Calculated properties

compound & space group & method & remark & E_mix (ref. ZrN and VN, both Fm-3m) [meV/atom] \\
\hline
ZrV3N4 & Pm-3m, #221 & DFT (LDA) & doubtful: it includes the strain energy of another functional's geometry & 150.3 \\